orthorhombic K2HfHF5 [Amm2, #38] by r2SCAN → bulk modulus B 60 GPa
Pb3SnSe4 [P4/mmm], (110) surface, 12.1 Å film by HSE06 → mean NN distance 2.823 Å, slab thickness between the outermost nuclei 9.172 Å, separation of the closest pair of atoms 2.719 Å
tetragonal RhPt [I41/amd, #141], neutral Pt-on-Rh antisite (PtRh), 32-site supercell, μ_Pt at the Pt-rich limit by HSE06 (remark: doubtful: it includes the strain energy of another functional's geometry) → defect formation energy 0.01 eV
NpCuPO [P4/nmm] by vdW-DF2 → electronic density of states near the Fermi level (within about 0.4 eV) 1.012 states/eV per atom, electron spin polarization in an energy window around E_F 92.19 %, largest local spin magnetic moment μ_spin 3.213 μB
cubic Mg4Te3SO16 [P-43m, #215] by PBEsol → cell volume per atom 24.7 Å³ per atom
tetragonal RhPt2Ni2Al5 [P4/mmm, #123], (110) surface plane, d_slab = 8.3 Å by HSEsol+SOC → workfunction 4.94 eV
tetragonal Ti2Ru [I4/mmm, #139] by r2SCAN → cell parameter a 3.074 Å, c-axis lattice parameter 9.635 Å, mass density 7.180 g/cm³, mean NN distance 2.643 Å, separation of the closest pair of atoms 2.643 Å
orthorhombic V5Mn6Ge [Cmmm, #65], (010) surface plane, d_slab = 6.0 Å by BEEF-vdW (remark: doubtful) → workfunction 4.85 eV
W2Mo5 [I4/mmm], (001) surface, 11.0 Å film by vdW-DF3-opt1 → workfunction 4.17 eV
monoclinic Ti3SiO8 [Pm, #6], substitutional Bi impurity at the Ti site (BiTi) (site 3 of 3), 1 out of 6 by PBEsol → total magnetic moment per cell 1 μB, largest local spin magnetic moment μ_spin 0.148 μB
tetragonal Mg2Sc3Zr [P4/mmm, #123] by PET-MAD-S 1.6 (machine-learned potential) → bulk modulus B 52 GPa
Ta2Mo3S10, free-standing 2D crystal by r²SCAN+D3(BJ)-ATM → workfunction 6.02 eV
tetragonal Zr4CoNi [I422, #97], neutral Ni vacancy (VNi), 24 atoms per supercell, pure elements as reference by r²SCAN+rVV10 → defect formation energy 2.13 eV
tetragonal Cu2MnSiS4 [I-42m, #121], neutral Cu-on-Si antisite (CuSi), 32 atoms per supercell, pure elements as reference by PET-OMat-S (machine-learned potential) → defect formation energy 1.68 eV
CuFeSb [R3m], (11-20) surface, 8.1 Å film by SevenNet-l3i5 (machine-learned potential) → surface energy 0.72 J m-2
monoclinic ordered PbS0.75Se0.25 [P21/m, #11], (010) surface plane, d_slab = 4.2 Å by HSE06 → theoretical lowest direct bandgap 2.513 eV
rhombohedral MnFe3Ni [R3m, #160], (11-20) surface plane, d_slab = 4.8 Å by PBEsol (remark: doubtful) → mean NN distance 2.347 Å, slab thickness between the outermost nuclei 3.910 Å, separation of the closest pair of atoms 2.321 Å
orthorhombic Sc3Mn2IrSn3 [Amm2, #38] by PET-OMat-S (machine-learned potential) → formation energy per atom -0.46 eV per atom
rhombohedral CaMgSc4O8 [R3m, #160], substitutional Ag impurity at the Ca site (AgCa), 1 out of 4 by GW (G0W0 from r²SCAN) → theoretical largest energy gap near the Fermi level 2.683 eV, theoretical ε(lowest unoccupied) − ε(highest occupied) 2.294 eV
orthorhombic AgSbS2 (silver antimony sulfide) [Pnma, #62] by HSE06 → electron band mass 0.37 m_0
Cu3BiSe4 [Pmn21], (110) surface, 10.4 Å film by SevenNet-l3i5 (machine-learned potential) → surface energy 0.22 J m-2
rhombohedral Ti3CoS6 [R-3, #148], (11-20) surface plane, d_slab = 8.6 Å by PBEsol → electronic density of states near the Fermi level (within about 0.2 eV) 0.449 states/eV per atom, electron spin polarization in an energy window around E_F -5.10 %, largest local spin magnetic moment μ_spin 0.912 μB
Ba3Fe2O5Te [P4/mmm], neutral Fe vacancy, 33-atom cell, from the pure elements by r²SCAN+rVV10 (remark: not the ground state; doubtful: it includes the strain energy of another functional's geometry) → defect formation energy 2.03 eV
rhombohedral Ca2PtAl3 [R-3m, #166], neutral Ca-on-Al antisite (CaAl), calculated in a cell of 24 atoms by HSE06 → electronic density of states near the Fermi level (within about 0.4 eV) 0.365 states/eV per atom
ScTiNi [Pnma], (001) surface, 3.7 Å film by HSE06 → workfunction 2.71 eV
monoclinic LiLa2NbO6 [P21/c, #14], (010) surface plane, d_slab = 8.6 Å by HSE06 → E_vac − E_VBM 6.32 eV
tetragonal ScFe4Si2 [P42/mnm, #136], (001) surface plane, d_slab = 5.6 Å by PBEsol → electronic density of states near the Fermi level (within about 0.2 eV) 0.971 states/eV per atom, electron spin polarization in an energy window around E_F -20.67 %, largest local spin magnetic moment μ_spin 2.071 μB
tetragonal La2Ir4Sn3Ge [P-4m2, #115], neutral H at an interstitial site (H_i), 30 atoms per supercell, pure elements as reference by HSE06 (remark: doubtful: it includes the strain energy of another functional's geometry) → defect formation energy -0.21 eV
ZnAl [P4/nmm], (100) surface, 9.8 Å film by LDA (remark: doubtful) → workfunction 4.34 eV
trigonal BaLa2Se3 [P-3m1, #164], substitutional Cl impurity at the Se site (ClSe) (next to 3 Ba and 3 La), 1 out of 12 by AM05 → electronic density of states near the Fermi level (within about 0.4 eV) 0.497 states/eV per atom
hexagonal MgAg6Bi [P-6m2, #187], substitutional Au impurity at the Ag site (AuAg) (site 2 of 2), 1 out of 18 by r²SCAN-L (remark: doubtful: it includes the strain energy of another functional's geometry) → energy of substitution -0.31 eV
monoclinic YAlGe2O7 [C2, #5], neutral O self-interstitial (O_i), calculated in a cell of 33 atoms by r²SCANh → theoretical largest energy gap near the Fermi level 4.532 eV, theoretical ε(lowest unoccupied) − ε(highest occupied) 4.532 eV